{"formula": "dried a-SiO₂ with strained, exposed Si sites and 1.4 free OH/nm²", "case": "reaction MoCl5 → MoCl4* + Cl* at a full inhibitor layer of butanethiol (bound by BuSH → C4H9S* + H*; 0.7 per nm²), in-plane cell area 1.45 nm², pressure of the gas 10 Pa", "xc": "transition-state theory on rev-vdW-DF2//r2SCAN+rVV10", "remark": "not checked against measurements; one patch of a glass that a learned potential made; the slab has a lower form; with estimated vibrations", "Arrhenius activation energy at 400 °C, relative to the adsorbed state [eV]": 0.95, "log10 of the forward rate constant from the adsorbed state (s⁻¹) at 400 °C": 6.1, "log10 of the rate constant of the reverse reaction in s⁻¹ at 400 °C": 3.1, "lg(rf / s⁻¹) per site, reverse reaction excluded, T = 400 °C": -3.4}
{"formula": "w-ZnS:Mg with Mg at 8.33% of cation sites", "case": "fully relaxed, single Zn₄₄Mg₄S₄₈ SQS", "xc": "DFT-PBEsol", "remark": "not checked against measurements", "basal-plane static dielectric constant at fixed strain": 8.50, "κ33 (static, fixed strain)": 9.04, "in-plane optical dielectric constant (perpendicular to c)": 5.81, "out-of-plane optical dielectric constant (parallel to c)": 5.93}
{"formula": "Mo(110), with half a layer of O in threefold hollows (2×1)", "case": "Cl atom (bonded to 3 Mo of the surface) of reacted SiH2Cl2 (split into ClH2Si (on O) and Cl (on Mo)), coverage 0.89 per nm²", "xc": "r2SCAN+rVV10", "remark": "other products may be lower", "shortest Cl–Mo_surf bond distance [Å]": 2.48, "longest Cl–Mo bond length to the surface [Å]": 2.68, "height above the topmost non-hydrogen atom of the adsorbate-free surface [Å]": 0.9}
{"formula": "F2 adsorbed on TiN(111), with a full layer of NH in the places of the next N", "case": "coverage 1.08 per nm², reacted: split into 2 × F (on Ti), 1 F-F bond opened", "xc": "r2SCAN+rVV10", "remark": "an idealized termination", "Bader net charge of the original adsorbate [e]": -1.40, "adsorbate-induced work function change [eV]": 1.61}